Calculations on orthorhombic Fe₂MnSi₃ (Cmmm) (in the MnFe₂Ge₃ lattice) with r²SCAN yield a lowest zone-center optical phonon frequency (negative if imaginary) of 167.2 1/cm. Calculations on trigonal AlGa₃PAs₃ (P3m1) (biaxially strained by +1% in the (0001) plane) with r2SCAN+D4 yield a theoretical minimum direct band gap of 1.169 eV. Calculations on monoclinic CdBeSe₂ (Cm) (at 0.5 GPa) with r²SCAN yield a total (electronic + ionic) dielectric constant of 9.4. Calculations on Ba2IrZnO6 (Fm-3m) with HSE06 (remark: not the ground state) yield a largest atomic spin magnetic moment of 1.401 μ_B. Calculations on tetragonal SnTe (P4₂/mmc) (in the PtTe lattice) with r²SCAN (remark: doubtful) yield a near-Fermi-level density of states (DOS, window half-width ≈ 0.2 eV) of 0.461 states/eV per atom. With DD-RSH-CAM, we obtain for monoclinic Tl₂LiKO₂ (Cm) a theoretical energy band gap of 2.66 eV. Calculations on trigonal IrLiRb₂Br₆ (P-3m1) with rev-vdW-DF2 yield a theoretical energy band gap of 1.43 eV. With HSE06+D3(BJ), we obtain for monoclinic As₄Se₄Br₃Cl (Cm) (in the Sb₄Se₄Br₃Cl lattice) a theoretical energy band gap of 1.27 eV.